Calculations on Li at the Pt position in a sheet of PtTeSe₄ (12.5% Li) with DFT (LDA) yield a work function of 5.49 eV. With r2SCAN+D3(BJ)+SOC, we obtain for the trigonal Ba₂Sr₇ (10-10) surface (space group P-3m1, #164) (11.6 Å film) a work function of 2.41 eV. With r2SCAN+rVV10, we obtain for the V-phase Sc₂AlSi₂ (100) surface (16.4 Å film) a work function of 3.62 eV. With DFT (LDA), we obtain for the orthorhombic IrRh₃ (110) surface (space group Pmmm, #47) (6.6 Å film) a work function of 5.42 eV. Calculations on the (001) surface of Sc4FeBi (space group C2/c) (10.3 Å film) with DFT-HSE06 yield a work function of 3.23 eV. Calculations on a slab model of the (100) surface of ScGeO (about 7 Å thick (on the ordered crystal's own axes), with Bi for the outermost Sc) with HISS (remark: doubtful) yield a work function of 4.41 eV. With DFT (LDA), we obtain for a (0001)-oriented surface of heazlewoodite (nickel subsulphide) (9.3 Å film) a work function of 5.60 eV. With DFT (LDA), we obtain for the hexagonal ordered MnCoSi₀.₅Ge₀.₅ (11-20) surface (space group P-6m2, #187) (7.9 Å film) a work function of 5.04 eV. Calculations on the (110) surface of ScPtPdIn (space group F-43m) (4.6 Å film) with DFT-HSE06 yield a work function of 3.83 eV. With HISS, we obtain for the trigonal PdNiAuIn₂ (11-20) surface (space group P3m1, #156) (8.8 Å film) a work function of 4.50 eV. With rMS-RPBEl, we obtain for the (110) surface of Ag4SbSe4 (space group C2/m) (11.0 Å film) a work function of 5.21 eV. With DFT-PBEsol, we obtain for a slab model of the (101) surface of Mg₂PdSn₂ (about 9 Å thick (on the ordered crystal's own axes), with In for the outermost Mg) a work function of 4.18 eV.